{"formula": "intermediate in the aqueous cleavage of the Si-C bond of Si(OH)3-CH2Si(OH)3 (a cluster model of SiC or SiCO) by water", "case": "3 further explicit waters, in pure water, associative path; at this point: adduct", "xc": "B3LYP-D4/C-PCM", "Si–C distance to the leaving group [Å]": 1.901}
{"formula": "substitutional N on an O site with added H near the amorphous Al₂O₃/amorphous InGaZn₄O₇ interface", "case": "a-InGaZn₄O₇ side of interface 1, d = 2.2 Å", "xc": "HSE06 hybrid DFT", "remark": "one site in one model; the passivant doesn't stay bonded at the defect; its depth differs with its charge; this method missed its lab check", "isotropic hyperfine coupling constant A_iso of the 14N nucleus with the most spin density, charge state +2 [MHz]": 20.4}
{"formula": "(Mg, W) co-doped SrZrO₃ perovskite (1 Mg and 1 W on Zr sites per 8 f.u.)", "case": "most stable configuration found, fully relaxed, P-1 symmetry, pseudocubic a ≤ b ≤ c", "xc": "PBEsol on r2SCAN+rVV10 geometries", "remark": "not checked against measurements", "mean Born effective charge Z*aa of W [e]": 8.15, "mean W BEC along b [e]": 8.29, "avg. W Born effective charge (BEC, cc component) [e]": 6.45, "mean Born effective charge Z*aa of Mg [e]": 2.44, "mean Mg BEC along b [e]": 2.46, "avg. Mg Born effective charge (BEC, cc component) [e]": 2.75}
{"formula": "interstitial B at the Si-terminated NiSi₂(111)/Ta-terminated WC-type TaN(0001) coincidence interface", "case": "1 solute per 0.88 nm², 7:12 surface unit cell match, twist angle 10.9°, TaN strain -1% and -1%", "xc": "DFT (PBEsol)", "remark": "not checked against measurements; an idealized interface, with no sites tried inside the TaN", "ΔE_seg for the preferred segregation site, vs an interstitial site in bulk NiSi₂ (<0 = bound) [eV]": -3.41}
{"formula": "gas-phase ligand exchange SiBr4 + Al(N(CH3)2)3 → SiBr3N(CH3)2 + Al(N(CH3)2)2Br", "xc": "ωB97M-V//ωB97X-D3(BJ)", "remark": "not checked against measurements", "H(products) − H(reactants) at 298 K [kJ mol⁻¹]": -79.4, "Gibbs free energy of reaction at 100 °C and 1 bar [kJ mol⁻¹]": -92.3, "Gibbs free energy of reaction at 200 °C and 1 bar [kJ mol⁻¹]": -95.5, "Gibbs free energy of reaction at 300 °C and 1 bar [kJ mol⁻¹]": -98.7, "Gibbs free energy of reaction at 400 °C and 1 bar [kJ mol⁻¹]": -101.9}
{"formula": "amorphous SiO₂ with 4.1 OH groups/nm²", "case": "Br atom (in Br2Ti; bonded to Ti; one of 2 alike) of the adsorbed product of the step O-H* + O-TiBr3* → (O)2TiBr2* + HBr (earlier: TiBr4 binds at O-H and loses Br as HBr), surface concentration Γ = 0.69 nm⁻²", "xc": "r2SCAN ΔSCF on r2SCAN+rVV10 geometries", "remark": "not checked against measurements; one small patch, and a learned potential made the glass; the surface is metastable, as it has a lower form; the product may have lower forms", "Br 3d5/2 binding energy shift relative to Br bonded to Ti in gas-phase TiBr₄ [eV]": -0.86, "initial-state term of ΔEB(Br 3d5/2) relative to Br attached to Ti in TiBr₄ gas [eV]": -0.45, "electronic relaxation part of the bromine 3d5/2 XPS shift, referenced to Br attached to Ti in TiBr₄ vapour [eV]": -0.41}
{"formula": "cubic Y₂O₃", "sg": "Ia-3", "case": "interstitial nickel (Niᵢ)", "xc": "HSE06 hybrid DFT", "remark": "a lower state may be missing; less sure for a partly filled d or f shell; the carriers may be the host's own; a charge may not be stable; the host's gap may be too narrow; this method missed its lab check", "(1-/0) charge transition level above the VBM [eV]": 5.27, "(1-/0) charge transition level below the CBM [eV]": 0.38}
{"formula": "Mo((CH3)3CN)2Cl2 adsorbed on Mo(110) precovered with 9.1 CO per nm²", "case": "periodic surface cell of 1.75 square nanometres", "xc": "rev-vdW-DF2", "remark": "this method missed its lab check on clean surfaces; the surface itself rearranges; the layer rearranges into a higher form than its reference, and a lower one may exist; it may split as it lands; a ligand has nearly left the adsorbed molecule; an adsorbed state may be short-lived", "change in adsorption energy relative to the clean surface (positive = weaker binding) [eV]": 3.06}
{"formula": "GaP", "case": "rhenium replacing gallium (Re(Ga)), N↑ − N↓ equivalent to 1 μB at q = +1 and 0 μB at q = 0", "xc": "HISS + one-dimensional multiphonon theory with HSE06 coupling", "remark": "from an extrapolated curve; other routes probably dominate; such values missed their lab check badly, and real capture can be far faster", "direct MPE hole capture cross section at 300 K (initial charge 0) [cm²]": 4e-22}
{"formula": "ZrN", "sg": "Fm-3m", "case": "bismuth diffusion by exchange with a vacancy, substituting for N, as a complex with a vacant N site", "xc": "r2SCAN meta-GGA", "Bader charge on Bi at the saddle point [e]": -1.35, "μ(Bi) at the transition state [Bohr magnetons]": 0, "transition-state relaxation volume [Å^3]": 35.1, "minimum Bi-Zr distance at the transition state [Å]": 2.57, "minimum Bi-N distance at the transition state [Å]": 3.04}
{"formula": "InGaZnO4 (R3m) with Sc on 11.1% of the In sites (1.4×10²¹ cm⁻³)", "case": "crystal with Ga and Zn in separate layers, periodic array of neutral dopants, at the undoped r2SCAN lattice, no spin-orbit coupling", "xc": "r2SCAN meta-GGA", "remark": "not checked against measurements", "number of free carriers per dopant atom in the host bands": 0.00}
{"formula": "Ni3Si", "sg": "Pm-3m", "case": "W on Ni's site", "xc": "r2SCAN meta-GGA", "partial charge on tungsten from Bader analysis [e]": 0.60, "local magnetic moment on W [Bohr magnetons]": 0, "defect relaxation volume [Å^3]": 8.0, "d_min(W-Ni) [Å]": 2.50, "d_min(W-Si) [Å]": 2.58}